First-principles data

Compound, Space group, Case, Functional, Remark, Result
Zr2Co2Sn, #127, "(100) facet, 14.2 Å film", HSEsol, doubtful: it includes the strain energy of another functional's geometry, γ_surf 2.06 J m⁻²
Ga5AlN2As4, Cm, "C substituting for N (site 1 of 2), 1 in 6", HSE06 hybrid DFT, doubtful: it includes the strain energy of another functional's geometry, energy of substitution 1.68 eV
MgLaGa2Al, #119, "(100) facet, 6.5 Å film", r²SCAN+SOC, -, work function 4.09 eV
InAl3P2Sb2, #160, "(11-20) facet, 8.4 Å film", N12-SX, -, ionization energy 5.35 eV
fct CoPt, -, -, PBEsol+DMFT, -, maximum dynamically screened moment of a d shell in the paramagnetic state 1.243 μB; maximum short-time (τ = 0) d-shell moment 1.787 μB
TaPd9Ga2, #123, "neutral Pd on the Ta site, 48-atom cell", BEEF-vdW, "doubtful: the cells may differ in a second way, such as a distortion that only some of them made, so their differences needn't come from the stated change", electronic density of states near the Fermi level (within about 0.4 eV) 0.609 states/eV per atom
LaRhPdIn2, P4/nmm, -, DFT (PBEsol), -, formation enthalpy -0.59 eV/atom
MgPd3P, -, "(010) film, about 8 Å thick (on the ordered crystal's own axes), with Zn for the outermost Mg", HSE06 hybrid DFT, -, work function 4.88 eV
BaNiO3, #186, "substitutional As impurity at the Ni site, 1 in 6", SCAN+rVV10, doubtful: it includes the strain energy of another functional's geometry, energy of substitution -1.02 eV
SrCa2YSe4, #10, "neutral vacant Y site, 32-atom cell", HSE06 hybrid DFT, -, electronic density of states near the Fermi level (within about 0.4 eV) 0.144 states/eV per atom
TaNbSn, #107, "neutral Nb on the Ta site, 27-atom cell, from the pure elements", r2SCAN meta-GGA, -, energy of formation -0.25 eV
Fe14AlSi, #123, "substitutional Cr impurity at the Fe site (site 3 of 5), 1 in 28", r2SCAN meta-GGA, doubtful, "cell parameter a 5.785 Å; cell length c 5.638 Å; doped-site bond distance d_avg, averaged over the 8 nearest neighbours 2.513 Å; per-atom volume change ΔV/V0 0.696 %"
SiP, #166, "two-dimensional crystal, 1 layer", rVV10, -, ionization energy 6.03 eV
MgOsO4, #65, "(010) facet, 9.7 Å film", DFT (PBEsol), -, γ_surf 0.72 J m⁻²
Hg2GePbP4, I-4, -, MACE-MPA-0 (machine-learned potential), -, incompressibility 54 GPa
InFeB2O6, #148, -, DFT-LDA, not the ground state, largest single-site spin moment (m_max) 4.004 μB
Ti2MoNi9, P4/mmm, -, v2-sregTM, -, electronic density of states near the Fermi level (within about 0.4 eV) 1.102 states/eV per atom
cryolite-type Na3ScF6, -, "(001) facet, 8.1 Å film", DFT-LDA, -, ionization energy 7.57 eV
SrMnNiGe2, #119, "(100) facet, 8.3 Å film", r2SCAN meta-GGA, -, electronic density of states near the Fermi level (within about 0.2 eV) 0.481 states/eV per atom; near-EF spin polarization 8.82 %; largest single-site spin moment (m_max) 3.869 μB
Sn3AsTe2, P-1, -, DFT (PBEsol), -, cell parameter a 6.037 Å; cell parameter along the b axis 7.542 Å; cell length c 8.527 Å
MgHfRhGa, #216, "substitutional Zn impurity at the Ga site, 1 in 8", DFT (PBEsol), -, electronic density of states near the Fermi level (within about 0.4 eV) 0.466 states/eV per atom
BaGdO3, #167, "neutral vacant Gd site, 30-atom cell, from the pure elements", HSE06 hybrid DFT, doubtful: it includes the strain energy of another functional's geometry, energy of formation 12.95 eV
NaO3Cl, #198, "substitutional Mg impurity at the Na site, 1 in 8", DFT (PBEsol), -, energy of substitution 1.75 eV
Mg2Ru2P, C2/m, "neutral H interstitial, 30-atom cell, from the pure elements", r2SCAN meta-GGA, -, energy of formation 0.33 eV